{"compound": "Si", "system": "N–Sb complex (Nᵢ–Sb_Si), charge +1, spin 1/2, about Cs symmetry, nucleus: Si with 1 N at 1.73 Å and 2 Si at 2.29 Å, with the most spin", "method": "DD-PBE0 on HSE06 geometries", "remark": "sensitive to the k-mesh", "spin-up minus spin-down electron count in the atom's Voronoi cell [electrons]": 0.372}